According to DFT (r2SCAN), the (001) surface of CIPS (CuInP2S6) (space group Cc) has a surface energy of 0.0 J/m2.